First-principles data

formula  system  functional  remark  result
C2H4NO2⁻ binding to [Al(H2O)6]³⁺ in water to give [Al(C2H4NO2)(H2O)4]²⁺ with release of 2 H2O  ligand, in any protonation state: glycinate  PBE0-D3(BJ)/SMD//B3LYP-D4 with no outer waters  the same calculation in ωB97M-V/SMD missed its lab check; the method's mean absolute error on like measurements is 10.0 log units  log10 of the complex formation constant at 25 °C 20.4
reaction of [CuBr(H2O)4]⁺ with Br⁻ in water to give dissolved [CuBr2(H2O)3] and H2O  -  PBE0-D3(BJ)/SMD//B3LYP-D4 with no outer waters  the same calculation in ωB97M-V/SMD missed its lab check; the method's mean absolute error on like measurements is 10.0 log units  log10 of the complex formation constant at 25 °C 7.1
reaction [Mn(C2O4)(H2O)4] + C2O4²⁻ ⇌ [Mn(C2O4)2(H2O)2]²⁻ + 2 H2O in aqueous solution  ligand, in any protonation state: oxalate  ωB97M-V/SMD//B3LYP-D4 with 12 explicit outer waters  this method missed its lab check; the method's mean absolute error on like measurements is 2.5 log units  log10 of the complex formation constant at 25 °C 3.3; standard Gibbs free energy of reaction at 25 °C -18.9 kJ/mol
aqueous equilibrium [Cu(CN)2(H2O)2]⁻ + CN⁻ ⇌ [Cu(CN)3]²⁻ + 2 H2O  ligand, in any protonation state: cyanide  ωB97M-V/SMD//B3LYP-D4 with 12 explicit outer waters  this method missed its lab check; the method's mean absolute error on like measurements is 2.5 log units  log10 of the complex formation constant at 25 °C 4.4; standard Gibbs free energy of reaction at 25 °C -24.9 kJ/mol